compound  space group  system  functional  remark  ΔE<sub>sub</sub> [eV]
Mo6GaSi  Pm-3  In substituting for Si, 1 in 4  r²SCAN  -  1.98
InCdSbSe  R3m  Ga incorporated on the Cd sublattice (Ga<sub>Cd</sub>), 1 out of 7  mBEEF  doubtful: it includes the strain energy of another functional's geometry  1.04